r2SCAN meta-GGA predicts that hexagonal close-packed Ru(10-10) with one S adsorbate per cell (cleaved so that the top layer lies 0.78 Å above the next layer, surface cell of 92 Å²) has a mean Ru-S bond length between added atoms and the substrate of 2.39 Å.